Crystal	Symmetry	Case	Method	Result
ZnCoHfSc	P4mm, tetragonal	(110) face, 6.7 Å slab	HSE06	electronic density of states near the Fermi level (within about 0.2 eV) 0.323 states/eV per atom; largest atomic spin magnetic moment 1.766 Bohr magnetons
Ti6C2N	P42/mnm	(100) surface, 9.9 Å film	LDA	electronic density of states near the Fermi level (within about 0.2 eV) 0.718 states/eV per atom
Al8Au	I4/mmm, tetragonal	-	LDA	electronic density of states near the Fermi level (within about 0.2 eV) 0.334 states/eV per atom
Zr4NiGe	I422	-	LDA	electronic density of states near the Fermi level (within about 0.2 eV) 1.172 states/eV per atom